Simulation summary

According to PBEsol+D3, the Al2NP (100) surface in P-4m2 (16.0 Å thick film) has a conduction band minimum below the vacuum level of 4.17 eV.